{"compound": "YBa₄SbO₈", "space_group": "Cmmm", "system": "electrons", "method": "r2SCAN + SOC", "thermopower at 300 K for a doping level of 1e+18 cm⁻³ [μV K⁻¹]": -422, "thermopower at 300 K for a doping level of 1e+19 cm⁻³ [μV K⁻¹]": -230, "thermopower at 300 K for a doping level of 1e+20 cm⁻³ [μV K⁻¹]": -78}
{"compound": "Y3RuO7", "space_group": "Amm2", "method": "DFT-r2SCAN", "nearest-neighbour bond length d(Ru–O) [Å]": 1.91, "nearest-neighbour bond length d(Y–O) [Å]": 2.20}